Relaxed structures from a DFT study of Br at the Σ5 (210)[001] symmetric tilt grain boundary in bcc Mo

They can include metastable forms and reference structures, such as a clean host or a free molecule. Learned potentials proposed many of the starting structures, and made any amorphous part.

A periodic cell (1 Br and 145 Mo atoms), relaxed in r2SCAN with the first 21 atoms held:
146
Lattice="12.6031 0 0 0 7.0453 0 0 0 26.1918" pbc="T T T"
Mo 9.452 1.679 0
Mo 4.401 1.765 0.131
Mo 6.965 1.769 0.29
Mo 2.405 4.184 1.033
Mo 5.536 4.225 1.046
Mo 8.645 4.182 1.039
Mo 11.814 4.15 1.012
Mo 0.781 6.439 1.406
Mo 10.29 6.401 1.434
Mo 7.126 6.347 1.508
Mo 3.927 6.376 1.476
Mo 11.779 6.347 24.684
Mo 2.375 6.376 24.716
Mo 5.52 6.439 24.786
Mo 8.614 6.401 24.758
Mo 0.765 4.225 25.146
Mo 3.897 4.184 25.158
Mo 7.091 4.15 25.18
Mo 10.26 4.182 25.152
Mo 11.94 1.769 25.902
Mo 1.901 1.765 26.061
Mo 11.834 1.421 2.275
Mo 2.444 1.408 2.366
Mo 5.547 1.387 2.48
Mo 8.678 1.394 2.451
Mo 0.828 3.528 3.026
Mo 10.258 3.526 3.041
Mo 3.991 3.535 3.063
Mo 7.111 3.53 3.087
Mo 2.403 5.666 3.695
Mo 5.555 5.657 3.737
Mo 8.71 5.656 3.72
Mo 11.86 5.668 3.662
Mo 0.826 0.696 4.397
Mo 3.974 0.697 4.438
Mo 10.293 0.69 4.423
Mo 7.134 0.694 4.458
Mo 2.408 2.836 5.129
Mo 11.864 2.835 5.11
Mo 5.563 2.839 5.184
Mo 8.715 2.834 5.168
Mo 0.839 4.94 5.809
Mo 3.989 4.945 5.832
Mo 10.294 4.936 5.819
Mo 7.144 4.945 5.855
Mo 2.418 0.005 6.527
Mo 11.873 0.005 6.508
Mo 5.57 0.003 6.571
Mo 8.728 0.001 6.555
Mo 0.843 2.108 7.224
Mo 10.301 2.108 7.245
Mo 3.996 2.115 7.25
Mo 7.154 2.107 7.267
Mo 2.429 4.224 7.913
Mo 8.737 4.218 7.95
Mo 11.881 4.218 7.907
Mo 5.583 4.22 7.962
Mo 0.857 6.354 8.631
Mo 10.308 6.353 8.649
Mo 7.154 6.349 8.685
Mo 4.01 6.352 8.653
Mo 2.431 1.405 9.348
Mo 5.592 1.391 9.396
Mo 8.733 1.385 9.388
Mo 11.889 1.393 9.358
Mo 0.848 3.531 9.997
Mo 4.003 3.54 10.024
Mo 7.179 3.514 10.05
Mo 10.325 3.517 10.025
Mo 2.442 5.633 10.627
Mo 8.806 5.648 10.726
Mo 11.902 5.656 10.66
Mo 5.702 5.627 10.771
Mo 0.814 0.739 11.536
Mo 4.039 0.762 11.489
Mo 10.252 0.658 11.634
Mo 7.137 0.625 11.675
Mo 2.379 2.805 12.043
Mo 11.858 2.826 12.043
Mo 5.545 2.894 12.066
Mo 8.732 2.873 12.061
Mo 0.765 5.156 12.78
Mo 10.757 5.277 13.007
Br 3.163 6.064 13.093
Mo 8.158 5.279 13.188
Mo 5.548 5.146 13.416
Mo 3.921 2.804 14.146
Mo 7.047 2.827 14.149
Mo 0.753 2.897 14.125
Mo 10.169 2.875 14.132
Mo 11.767 0.624 14.517
Mo 8.653 0.656 14.559
Mo 5.485 0.74 14.662
Mo 2.255 0.758 14.689
Mo 0.605 5.628 15.42
Mo 10.1 5.646 15.467
Mo 7.005 5.654 15.534
Mo 3.862 5.631 15.566
Mo 11.723 3.513 16.142
Mo 2.295 3.538 16.167
Mo 5.449 3.531 16.196
Mo 8.576 3.516 16.169
Mo 0.707 1.391 16.794
Mo 3.869 1.405 16.843
Mo 7.013 1.391 16.834
Mo 10.169 1.383 16.803
Mo 11.751 6.348 17.506
Mo 2.291 6.354 17.536
Mo 8.597 6.352 17.545
Mo 5.444 6.352 17.56
Mo 0.72 4.219 18.23
Mo 10.17 4.218 18.243
Mo 3.874 4.223 18.279
Mo 7.025 4.215 18.286
Mo 2.304 2.115 18.941
Mo 8.601 2.108 18.948
Mo 11.748 2.105 18.925
Mo 5.456 2.107 18.968
Mo 0.731 0.002 19.62
Mo 10.177 0.001 19.637
Mo 3.882 0.004 19.663
Mo 7.032 0.005 19.684
Mo 11.761 4.944 20.337
Mo 2.314 4.945 20.359
Mo 5.465 4.94 20.382
Mo 8.612 4.937 20.372
Mo 0.737 2.837 21.007
Mo 10.187 2.834 21.024
Mo 3.891 2.833 21.061
Mo 7.039 2.834 21.084
Mo 11.771 0.694 21.734
Mo 2.327 0.697 21.754
Mo 5.474 0.695 21.794
Mo 8.612 0.692 21.769
Mo 0.749 5.655 22.455
Mo 3.9 5.664 22.496
Mo 7.046 5.669 22.53
Mo 10.197 5.657 22.471
Mo 2.313 3.535 23.128
Mo 11.797 3.529 23.105
Mo 5.476 3.528 23.166
Mo 8.648 3.526 23.15
Mo 0.753 1.385 23.713
Mo 10.227 1.395 23.741
Mo 3.856 1.406 23.824
Mo 7.064 1.422 23.917

A periodic cell (1 Br and 145 Mo atoms), relaxed in r2SCAN with the first 21 atoms held:
146
Lattice="12.6031 0 0 0 7.0453 0 0 0 26.1918" pbc="T T T"
Mo 9.452 1.679 0
Mo 4.401 1.765 0.131
Mo 6.965 1.769 0.29
Mo 2.405 4.184 1.033
Mo 5.536 4.225 1.046
Mo 8.645 4.182 1.039
Mo 11.814 4.15 1.012
Mo 0.781 6.439 1.406
Mo 10.29 6.401 1.434
Mo 7.126 6.347 1.508
Mo 3.927 6.376 1.476
Mo 11.779 6.347 24.684
Mo 2.375 6.376 24.716
Mo 5.52 6.439 24.786
Mo 8.614 6.401 24.758
Mo 0.765 4.225 25.146
Mo 3.897 4.184 25.158
Mo 7.091 4.15 25.18
Mo 10.26 4.182 25.152
Mo 11.94 1.769 25.902
Mo 1.901 1.765 26.061
Mo 11.799 1.422 2.277
Mo 2.41 1.409 2.366
Mo 5.517 1.388 2.481
Mo 8.647 1.393 2.45
Mo 0.795 3.528 3.025
Mo 10.226 3.53 3.041
Mo 3.958 3.533 3.064
Mo 7.079 3.53 3.086
Mo 2.351 5.665 3.692
Mo 5.505 5.656 3.736
Mo 8.658 5.656 3.722
Mo 11.808 5.669 3.664
Mo 0.772 0.696 4.397
Mo 3.919 0.696 4.441
Mo 10.237 0.693 4.419
Mo 7.078 0.694 4.458
Mo 2.34 2.836 5.13
Mo 11.795 2.833 5.109
Mo 5.492 2.838 5.186
Mo 8.644 2.834 5.167
Mo 0.761 4.941 5.809
Mo 3.912 4.943 5.835
Mo 10.218 4.939 5.817
Mo 7.066 4.945 5.855
Mo 2.327 0.006 6.524
Mo 11.781 0.004 6.51
Mo 5.481 0.003 6.566
Mo 8.638 0 6.562
Mo 0.75 2.108 7.223
Mo 10.204 2.113 7.239
Mo 3.899 2.109 7.255
Mo 7.05 2.105 7.267
Mo 2.318 4.216 7.916
Mo 11.771 4.223 7.902
Mo 5.468 4.218 7.96
Mo 8.621 4.217 7.952
Mo 0.736 6.354 8.632
Mo 10.189 6.351 8.643
Mo 7.048 6.347 8.688
Mo 3.892 6.355 8.66
Mo 11.763 1.404 9.34
Mo 2.304 1.391 9.367
Mo 5.464 1.384 9.398
Mo 8.605 1.391 9.388
Mo 0.735 3.531 9.996
Mo 3.865 3.517 10.032
Mo 10.187 3.537 10.014
Mo 7.016 3.514 10.05
Mo 11.751 5.632 10.621
Mo 5.388 5.645 10.734
Mo 2.288 5.652 10.662
Mo 8.507 5.627 10.763
Mo 0.771 0.739 11.537
Mo 10.151 0.766 11.483
Mo 3.94 0.656 11.646
Mo 7.052 0.618 11.676
Mo 2.325 2.833 12.045
Mo 11.803 2.802 12.042
Mo 5.452 2.88 12.065
Mo 8.641 2.89 12.062
Mo 0.801 5.156 12.785
Mo 3.404 5.294 13.018
Br 10.997 6.052 13.082
Mo 5.993 5.293 13.205
Mo 8.602 5.146 13.417
Mo 7.121 2.831 14.145
Mo 10.248 2.804 14.144
Mo 0.815 2.897 14.123
Mo 3.999 2.882 14.133
Mo 2.402 0.63 14.524
Mo 5.512 0.664 14.564
Mo 8.678 0.738 14.656
Mo 11.908 0.751 14.685
Mo 0.961 5.628 15.421
Mo 4.059 5.652 15.48
Mo 7.155 5.656 15.54
Mo 10.298 5.632 15.557
Mo 2.438 3.515 16.146
Mo 5.58 3.518 16.172
Mo 8.706 3.531 16.192
Mo 11.864 3.539 16.159
Mo 0.848 1.392 16.794
Mo 3.988 1.388 16.814
Mo 7.142 1.394 16.833
Mo 10.29 1.405 16.833
Mo 2.409 6.35 17.515
Mo 11.869 6.352 17.53
Mo 5.56 6.354 17.552
Mo 8.714 6.354 17.556
Mo 0.837 4.22 18.229
Mo 3.988 4.22 18.256
Mo 7.13 4.217 18.287
Mo 10.284 4.224 18.265
Mo 2.406 2.109 18.932
Mo 11.852 2.113 18.933
Mo 5.548 2.11 18.954
Mo 8.693 2.107 18.96
Mo 0.826 0.004 19.621
Mo 10.269 0.004 19.648
Mo 3.974 0.003 19.654
Mo 7.115 0.005 19.684
Mo 2.394 4.945 20.349
Mo 11.843 4.945 20.348
Mo 5.539 4.937 20.383
Mo 8.687 4.941 20.373
Mo 0.811 2.838 21.007
Mo 10.256 2.836 21.036
Mo 3.959 2.835 21.05
Mo 7.105 2.834 21.083
Mo 11.828 0.696 21.738
Mo 2.385 0.696 21.751
Mo 5.527 0.695 21.785
Mo 8.664 0.693 21.778
Mo 0.802 5.657 22.455
Mo 3.952 5.666 22.494
Mo 7.096 5.668 22.529
Mo 10.248 5.656 22.476
Mo 2.346 3.538 23.123
Mo 11.83 3.527 23.109
Mo 5.507 3.526 23.164
Mo 8.68 3.529 23.153
Mo 0.785 1.388 23.713
Mo 10.257 1.394 23.744
Mo 3.888 1.408 23.822
Mo 7.097 1.421 23.916

A periodic cell (1 Br and 146 Mo atoms), relaxed in r2SCAN with the first 21 atoms held:
147
Lattice="12.6031 0 0 0 7.0453 0 0 0 26.1918" pbc="T T T"
Mo 9.452 1.679 0
Mo 4.401 1.765 0.131
Mo 6.965 1.769 0.29
Mo 2.405 4.184 1.033
Mo 5.536 4.225 1.046
Mo 8.645 4.182 1.039
Mo 11.814 4.15 1.012
Mo 0.781 6.439 1.406
Mo 10.29 6.401 1.434
Mo 7.126 6.347 1.508
Mo 3.927 6.376 1.476
Mo 11.779 6.347 24.684
Mo 2.375 6.376 24.716
Mo 5.52 6.439 24.786
Mo 8.614 6.401 24.758
Mo 0.765 4.225 25.146
Mo 3.897 4.184 25.158
Mo 7.091 4.15 25.18
Mo 10.26 4.182 25.152
Mo 11.94 1.769 25.902
Mo 1.901 1.765 26.061
Mo 11.818 1.426 2.264
Mo 2.431 1.413 2.357
Mo 8.66 1.398 2.439
Mo 5.531 1.389 2.469
Mo 0.816 3.533 3.01
Mo 10.24 3.533 3.024
Mo 3.979 3.542 3.054
Mo 7.093 3.535 3.076
Mo 11.835 5.676 3.639
Mo 2.381 5.674 3.671
Mo 5.529 5.665 3.725
Mo 8.68 5.664 3.696
Mo 0.803 0.707 4.376
Mo 3.95 0.707 4.426
Mo 7.103 0.707 4.444
Mo 10.265 0.702 4.396
Mo 8.678 2.849 5.141
Mo 11.829 2.844 5.079
Mo 2.378 2.85 5.108
Mo 5.526 2.848 5.168
Mo 0.803 4.957 5.773
Mo 3.952 4.96 5.817
Mo 7.103 4.961 5.832
Mo 10.255 4.956 5.785
Mo 2.375 0.022 6.487
Mo 8.681 0.019 6.512
Mo 11.83 0.023 6.466
Mo 5.525 0.012 6.562
Mo 0.793 2.136 7.18
Mo 3.949 2.132 7.228
Mo 7.102 2.133 7.237
Mo 10.263 2.135 7.191
Mo 11.83 4.237 7.842
Mo 2.372 4.249 7.881
Mo 5.526 4.238 7.947
Mo 8.683 4.249 7.904
Mo 0.789 6.379 8.581
Mo 3.954 6.367 8.637
Mo 10.26 6.378 8.592
Mo 7.098 6.37 8.652
Mo 2.327 1.438 9.27
Mo 8.721 1.439 9.288
Mo 11.825 1.435 9.305
Mo 5.522 1.403 9.364
Mo 0.769 3.549 9.971
Mo 3.919 3.542 10.014
Mo 7.117 3.546 10.026
Mo 10.28 3.545 9.983
Mo 2.289 5.653 10.625
Mo 11.823 5.674 10.559
Mo 5.515 5.561 10.73
Mo 8.777 5.643 10.666
Mo 3.53 0.731 11.428
Mo 7.539 0.739 11.442
Mo 0.703 0.722 11.597
Mo 10.328 0.697 11.641
Mo 2.298 2.934 12.038
Mo 5.51 2.87 11.995
Mo 11.827 2.909 12.057
Mo 8.74 2.953 12.052
Br 5.533 0.17 12.629
Mo 0.571 5.351 12.838
Mo 10.634 5.356 12.933
Mo 3.004 5.308 13.141
Mo 8.181 5.322 13.206
Mo 5.567 4.876 13.626
Mo 0.798 2.912 14.13
Mo 10.217 2.899 14.146
Mo 3.934 2.794 14.176
Mo 7.105 2.794 14.181
Mo 11.825 0.627 14.521
Mo 2.315 0.644 14.575
Mo 8.714 0.663 14.603
Mo 5.509 0.693 15.017
Mo 0.805 5.634 15.419
Mo 10.188 5.641 15.479
Mo 3.928 5.628 15.605
Mo 7.097 5.633 15.627
Mo 11.805 3.521 16.145
Mo 2.376 3.506 16.171
Mo 8.635 3.503 16.195
Mo 5.509 3.489 16.285
Mo 0.773 1.382 16.79
Mo 10.237 1.385 16.816
Mo 3.911 1.381 16.921
Mo 7.098 1.381 16.933
Mo 11.807 6.35 17.52
Mo 2.335 6.341 17.566
Mo 8.673 6.338 17.587
Mo 5.504 6.31 17.677
Mo 0.769 4.216 18.241
Mo 3.924 4.205 18.321
Mo 7.085 4.2 18.34
Mo 10.239 4.215 18.262
Mo 11.801 2.107 18.927
Mo 2.337 2.107 18.966
Mo 5.502 2.092 19.033
Mo 8.665 2.103 18.986
Mo 0.77 7.042 19.633
Mo 3.921 7.038 19.711
Mo 7.082 7.036 19.732
Mo 10.229 7.04 19.651
Mo 11.803 4.934 20.345
Mo 2.346 4.937 20.381
Mo 5.504 4.92 20.44
Mo 8.658 4.93 20.4
Mo 0.769 2.83 21.017
Mo 10.227 2.828 21.038
Mo 3.918 2.826 21.093
Mo 7.079 2.824 21.12
Mo 11.8 0.689 21.739
Mo 2.349 0.688 21.773
Mo 5.501 0.685 21.823
Mo 8.645 0.685 21.796
Mo 0.772 5.65 22.461
Mo 3.922 5.657 22.522
Mo 10.225 5.652 22.48
Mo 7.075 5.663 22.555
Mo 2.326 3.527 23.141
Mo 11.814 3.525 23.114
Mo 5.491 3.514 23.191
Mo 8.666 3.521 23.166
Mo 0.766 1.381 23.719
Mo 10.244 1.392 23.748
Mo 3.868 1.401 23.838
Mo 7.085 1.416 23.93

A periodic cell (1 Br and 146 Mo atoms), relaxed in r2SCAN with the first 21 atoms held:
147
Lattice="12.6031 0 0 0 7.0453 0 0 0 26.1918" pbc="T T T"
Mo 9.452 1.679 0
Mo 4.401 1.765 0.131
Mo 6.965 1.769 0.29
Mo 2.405 4.184 1.033
Mo 5.536 4.225 1.046
Mo 8.645 4.182 1.039
Mo 11.814 4.15 1.012
Mo 0.781 6.439 1.406
Mo 10.29 6.401 1.434
Mo 7.126 6.347 1.508
Mo 3.927 6.376 1.476
Mo 11.779 6.347 24.684
Mo 2.375 6.376 24.716
Mo 5.52 6.439 24.786
Mo 8.614 6.401 24.758
Mo 0.765 4.225 25.146
Mo 3.897 4.184 25.158
Mo 7.091 4.15 25.18
Mo 10.26 4.182 25.152
Mo 11.94 1.769 25.902
Mo 1.901 1.765 26.061
Mo 11.812 1.425 2.267
Mo 2.428 1.414 2.352
Mo 8.662 1.397 2.44
Mo 5.534 1.393 2.47
Mo 0.808 3.533 3.009
Mo 3.978 3.541 3.05
Mo 10.238 3.536 3.032
Mo 7.097 3.536 3.077
Mo 11.828 5.677 3.641
Mo 2.374 5.674 3.67
Mo 5.531 5.666 3.713
Mo 8.681 5.666 3.71
Mo 0.797 0.708 4.375
Mo 3.947 0.706 4.417
Mo 7.108 0.706 4.445
Mo 10.26 0.704 4.406
Mo 2.373 2.846 5.1
Mo 11.824 2.847 5.086
Mo 8.679 2.844 5.152
Mo 5.529 2.855 5.162
Mo 0.796 4.957 5.772
Mo 3.951 4.963 5.802
Mo 7.106 4.963 5.836
Mo 10.252 4.954 5.8
Mo 2.37 0.024 6.484
Mo 5.527 0.023 6.526
Mo 11.822 0.02 6.466
Mo 8.681 0.01 6.552
Mo 0.8 2.135 7.178
Mo 3.936 2.139 7.203
Mo 7.102 2.134 7.24
Mo 10.251 2.128 7.215
Mo 2.369 4.238 7.852
Mo 8.677 4.236 7.937
Mo 11.828 4.246 7.865
Mo 5.523 4.252 7.921
Mo 0.803 6.379 8.578
Mo 3.939 6.381 8.605
Mo 10.245 6.364 8.624
Mo 7.103 6.372 8.66
Mo 2.367 1.436 9.313
Mo 5.474 1.441 9.301
Mo 11.866 1.434 9.257
Mo 8.673 1.402 9.358
Mo 0.81 3.549 9.97
Mo 3.907 3.545 9.992
Mo 7.079 3.547 10.033
Mo 10.274 3.536 10.001
Mo 2.365 5.673 10.564
Mo 11.896 5.654 10.605
Mo 5.406 5.641 10.692
Mo 8.706 5.561 10.716
Mo 10.649 0.723 11.418
Mo 6.631 0.747 11.457
Mo 0.888 0.725 11.586
Mo 3.864 0.697 11.665
Mo 8.694 2.862 11.994
Mo 11.882 2.919 12.035
Mo 2.35 2.917 12.06
Mo 5.446 2.97 12.059
Br 8.645 0.164 12.621
Mo 0.921 5.337 12.808
Mo 3.453 5.386 12.978
Mo 11.093 5.284 13.107
Mo 5.908 5.334 13.247
Mo 8.543 4.866 13.608
Mo 0.775 2.906 14.129
Mo 7.054 2.794 14.181
Mo 10.232 2.792 14.177
Mo 3.954 2.91 14.15
Mo 2.331 0.635 14.528
Mo 11.846 0.63 14.563
Mo 5.445 0.676 14.613
Mo 8.65 0.693 15.01
Mo 0.771 5.625 15.398
Mo 3.97 5.649 15.507
Mo 7.059 5.641 15.635
Mo 10.23 5.622 15.587
Mo 2.356 3.519 16.151
Mo 5.519 3.505 16.206
Mo 11.784 3.507 16.162
Mo 8.642 3.491 16.277
Mo 0.779 1.376 16.787
Mo 3.918 1.389 16.828
Mo 7.056 1.386 16.934
Mo 10.245 1.377 16.91
Mo 2.35 6.349 17.529
Mo 5.483 6.34 17.598
Mo 11.821 6.34 17.556
Mo 8.65 6.311 17.67
Mo 0.787 4.215 18.236
Mo 3.919 4.215 18.28
Mo 7.068 4.202 18.343
Mo 10.234 4.203 18.304
Mo 2.351 2.108 18.935
Mo 5.483 2.103 18.995
Mo 8.647 2.092 19.024
Mo 11.816 2.106 18.959
Mo 0.783 7.041 19.631
Mo 3.918 7.042 19.67
Mo 7.062 7.037 19.733
Mo 10.227 7.035 19.692
Mo 2.351 4.934 20.358
Mo 5.491 4.929 20.413
Mo 8.646 4.921 20.428
Mo 11.809 4.937 20.367
Mo 0.777 2.831 21.014
Mo 3.918 2.827 21.066
Mo 7.062 2.824 21.121
Mo 10.228 2.826 21.066
Mo 2.353 0.69 21.754
Mo 5.491 0.688 21.814
Mo 8.635 0.681 21.806
Mo 11.804 0.687 21.755
Mo 0.776 5.649 22.461
Mo 10.226 5.649 22.499
Mo 3.921 5.658 22.501
Mo 7.065 5.662 22.556
Mo 2.328 3.531 23.134
Mo 11.816 3.521 23.121
Mo 5.488 3.519 23.182
Mo 8.664 3.516 23.176
Mo 0.771 1.381 23.718
Mo 3.87 1.403 23.829
Mo 10.244 1.387 23.757
Mo 7.08 1.416 23.93

A periodic cell (1 Br and 145 Mo atoms), relaxed in r2SCAN with the first 21 atoms held:
146
Lattice="12.6031 0 0 0 7.0453 0 0 0 26.1918" pbc="T T T"
Mo 9.452 1.679 0
Mo 4.401 1.765 0.131
Mo 6.965 1.769 0.29
Mo 2.405 4.184 1.033
Mo 5.536 4.225 1.046
Mo 8.645 4.182 1.039
Mo 11.814 4.15 1.012
Mo 0.781 6.439 1.406
Mo 10.29 6.401 1.434
Mo 7.126 6.347 1.508
Mo 3.927 6.376 1.476
Mo 11.779 6.347 24.684
Mo 2.375 6.376 24.716
Mo 5.52 6.439 24.786
Mo 8.614 6.401 24.758
Mo 0.765 4.225 25.146
Mo 3.897 4.184 25.158
Mo 7.091 4.15 25.18
Mo 10.26 4.182 25.152
Mo 11.94 1.769 25.902
Mo 1.901 1.765 26.061
Mo 11.827 1.421 2.275
Mo 2.423 1.407 2.366
Mo 8.667 1.392 2.443
Mo 5.528 1.387 2.474
Mo 0.813 3.533 3.04
Mo 10.246 3.525 3.036
Mo 3.971 3.533 3.062
Mo 7.094 3.524 3.077
Mo 2.374 5.667 3.703
Mo 5.523 5.655 3.722
Mo 8.688 5.654 3.703
Mo 11.837 5.672 3.668
Mo 0.8 0.696 4.409
Mo 3.939 0.699 4.446
Mo 7.105 0.691 4.443
Mo 10.272 0.695 4.425
Mo 2.368 2.832 5.142
Mo 8.683 2.831 5.149
Mo 11.835 2.831 5.117
Mo 5.521 2.836 5.17
Mo 0.8 4.937 5.828
Mo 3.937 4.937 5.832
Mo 7.103 4.945 5.829
Mo 10.266 4.93 5.811
Mo 5.512 0 6.535
Mo 11.838 0 6.526
Mo 8.692 7.044 6.521
Mo 2.362 0 6.552
Mo 0.797 2.111 7.245
Mo 7.1 2.106 7.23
Mo 3.941 2.112 7.275
Mo 10.257 2.107 7.255
Mo 5.516 4.224 7.913
Mo 8.683 4.222 7.895
Mo 11.832 4.212 7.928
Mo 2.366 4.214 7.951
Mo 3.925 6.354 8.648
Mo 7.096 6.37 8.62
Mo 10.271 6.352 8.626
Mo 0.796 6.349 8.659
Mo 5.497 1.41 9.348
Mo 8.697 1.414 9.333
Mo 2.353 1.374 9.409
Mo 11.841 1.379 9.383
Mo 0.789 3.51 10.039
Mo 7.097 3.526 9.963
Mo 10.216 3.531 10.032
Mo 3.969 3.535 10.054
Mo 5.52 5.654 10.604
Mo 8.684 5.662 10.571
Mo 11.786 5.635 10.727
Mo 2.385 5.625 10.781
Mo 3.874 0.642 11.601
Mo 10.319 0.666 11.577
Mo 0.8 0.592 11.681
Mo 5.544 2.835 12.046
Mo 8.649 2.846 12.046
Mo 2.386 2.897 12.066
Mo 11.789 2.89 12.055
Br 7.097 0.797 12.449
Mo 7.16 5.194 12.666
Mo 4.617 5.261 13.041
Mo 9.729 5.289 12.97
Mo 12.19 5.31 13.269
Mo 2.158 5.296 13.353
Mo 0.795 2.851 14.13
Mo 3.906 2.866 14.144
Mo 10.272 2.883 14.134
Mo 7.079 3.016 14.221
Mo 8.667 0.634 14.625
Mo 2.365 0.707 14.604
Mo 5.507 0.654 14.646
Mo 11.797 0.699 14.578
Mo 7.075 5.613 15.406
Mo 3.917 5.671 15.521
Mo 10.266 5.662 15.479
Mo 0.783 5.68 15.585
Mo 2.343 3.531 16.179
Mo 5.487 3.541 16.188
Mo 8.671 3.538 16.178
Mo 11.827 3.53 16.165
Mo 0.78 1.415 16.824
Mo 3.937 1.398 16.838
Mo 7.079 1.386 16.806
Mo 10.228 1.395 16.816
Mo 8.648 6.359 17.544
Mo 11.799 6.367 17.545
Mo 2.363 6.367 17.556
Mo 5.516 6.358 17.559
Mo 0.781 4.224 18.277
Mo 3.933 4.23 18.275
Mo 7.081 4.23 18.257
Mo 10.23 4.231 18.253
Mo 8.65 2.121 18.946
Mo 11.801 2.119 18.94
Mo 2.358 2.118 18.953
Mo 5.506 2.12 18.958
Mo 0.778 0.012 19.647
Mo 10.213 0.013 19.645
Mo 3.943 0.014 19.669
Mo 7.077 0.011 19.66
Mo 5.508 4.946 20.383
Mo 8.647 4.948 20.37
Mo 2.36 4.952 20.368
Mo 11.799 4.953 20.353
Mo 0.774 2.842 21.025
Mo 10.218 2.843 21.029
Mo 3.931 2.841 21.06
Mo 7.074 2.842 21.072
Mo 11.796 0.7 21.742
Mo 2.361 0.7 21.761
Mo 5.507 0.703 21.788
Mo 8.637 0.701 21.77
Mo 0.777 5.659 22.465
Mo 3.933 5.67 22.502
Mo 7.073 5.676 22.522
Mo 10.218 5.662 22.476
Mo 2.333 3.537 23.134
Mo 8.664 3.535 23.147
Mo 11.813 3.531 23.113
Mo 5.495 3.533 23.162
Mo 0.769 1.389 23.717
Mo 10.239 1.401 23.743
Mo 3.875 1.41 23.826
Mo 7.085 1.424 23.917

A periodic cell (1 Br and 145 Mo atoms), relaxed in r2SCAN with the first 21 atoms held:
146
Lattice="12.6031 0 0 0 7.0453 0 0 0 26.1918" pbc="T T T"
Mo 9.452 1.679 0
Mo 4.401 1.765 0.131
Mo 6.965 1.769 0.29
Mo 2.405 4.184 1.033
Mo 5.536 4.225 1.046
Mo 8.645 4.182 1.039
Mo 11.814 4.15 1.012
Mo 0.781 6.439 1.406
Mo 10.29 6.401 1.434
Mo 7.126 6.347 1.508
Mo 3.927 6.376 1.476
Mo 11.779 6.347 24.684
Mo 2.375 6.376 24.716
Mo 5.52 6.439 24.786
Mo 8.614 6.401 24.758
Mo 0.765 4.225 25.146
Mo 3.897 4.184 25.158
Mo 7.091 4.15 25.18
Mo 10.26 4.182 25.152
Mo 11.94 1.769 25.902
Mo 1.901 1.765 26.061
Mo 11.824 1.415 2.283
Mo 2.43 1.404 2.369
Mo 5.534 1.387 2.49
Mo 8.666 1.388 2.453
Mo 0.812 3.521 3.03
Mo 10.245 3.519 3.043
Mo 3.975 3.532 3.069
Mo 7.099 3.524 3.088
Mo 5.531 5.65 3.739
Mo 2.378 5.663 3.713
Mo 8.688 5.651 3.735
Mo 11.837 5.658 3.67
Mo 0.8 0.685 4.413
Mo 3.949 0.687 4.444
Mo 10.272 0.679 4.431
Mo 7.107 0.685 4.461
Mo 2.38 2.815 5.141
Mo 11.833 2.822 5.13
Mo 5.53 2.83 5.198
Mo 8.682 2.812 5.171
Mo 0.806 4.918 5.812
Mo 3.953 4.931 5.846
Mo 10.26 4.916 5.824
Mo 7.109 4.929 5.858
Mo 11.836 7.022 6.529
Mo 2.372 7.031 6.564
Mo 5.528 7.038 6.576
Mo 8.692 7.026 6.583
Mo 0.803 2.087 7.239
Mo 3.949 2.1 7.266
Mo 7.109 2.098 7.278
Mo 10.259 2.081 7.252
Mo 2.377 4.193 7.927
Mo 8.689 4.189 7.946
Mo 11.835 4.181 7.927
Mo 5.532 4.21 7.972
Mo 0.826 6.314 8.623
Mo 10.238 6.305 8.635
Mo 3.978 6.344 8.663
Mo 7.086 6.343 8.676
Mo 2.377 1.395 9.399
Mo 5.529 1.364 9.424
Mo 8.681 1.39 9.417
Mo 11.834 1.435 9.361
Mo 0.79 3.507 10.021
Mo 3.961 3.498 10.033
Mo 7.091 3.499 10.044
Mo 10.263 3.496 10.034
Mo 2.439 5.601 10.633
Mo 8.62 5.595 10.662
Mo 5.526 5.603 10.838
Br 11.809 6.262 10.797
Mo 4.035 0.638 11.72
Mo 7.01 0.628 11.735
Mo 1.105 0.738 11.773
Mo 9.934 0.717 11.805
Mo 11.827 2.751 12.063
Mo 2.368 2.92 12.07
Mo 5.518 2.921 12.092
Mo 8.671 2.913 12.08
Mo 0.566 5.214 12.766
Mo 10.531 5.194 12.854
Mo 3.013 5.406 13.145
Mo 8.068 5.378 13.179
Mo 5.532 5.308 13.401
Mo 0.814 2.929 14.114
Mo 3.961 2.89 14.149
Mo 10.19 2.909 14.127
Mo 7.054 2.88 14.156
Mo 11.806 0.613 14.514
Mo 2.339 0.701 14.533
Mo 5.499 0.723 14.604
Mo 8.658 0.701 14.557
Mo 0.787 5.649 15.335
Mo 10.195 5.652 15.377
Mo 3.933 5.675 15.566
Mo 7.068 5.676 15.577
Mo 11.798 3.535 16.122
Mo 2.367 3.531 16.153
Mo 5.5 3.538 16.201
Mo 8.626 3.527 16.17
Mo 0.765 1.386 16.758
Mo 3.921 1.408 16.824
Mo 7.072 1.406 16.837
Mo 10.224 1.386 16.778
Mo 2.334 6.369 17.514
Mo 8.657 6.365 17.534
Mo 11.799 6.359 17.495
Mo 5.498 6.366 17.569
Mo 0.77 4.234 18.199
Mo 10.224 4.233 18.213
Mo 3.924 4.229 18.277
Mo 7.076 4.225 18.293
Mo 2.344 2.12 18.923
Mo 8.647 2.117 18.94
Mo 11.796 2.118 18.899
Mo 5.497 2.116 18.963
Mo 0.768 0.01 19.602
Mo 10.22 0.008 19.617
Mo 3.919 0.013 19.662
Mo 7.076 0.011 19.682
Mo 11.797 4.949 20.322
Mo 2.344 4.952 20.345
Mo 5.499 4.944 20.384
Mo 8.65 4.947 20.362
Mo 0.766 2.844 20.99
Mo 10.22 2.842 21.01
Mo 3.918 2.841 21.054
Mo 7.071 2.839 21.081
Mo 2.349 0.703 21.745
Mo 11.796 0.702 21.719
Mo 5.497 0.7 21.79
Mo 8.638 0.699 21.766
Mo 0.77 5.661 22.446
Mo 3.922 5.67 22.495
Mo 7.071 5.675 22.527
Mo 10.222 5.662 22.464
Mo 2.326 3.539 23.121
Mo 8.664 3.535 23.145
Mo 11.811 3.534 23.099
Mo 5.491 3.53 23.166
Mo 0.765 1.391 23.707
Mo 10.241 1.401 23.736
Mo 3.868 1.412 23.821
Mo 7.085 1.425 23.916
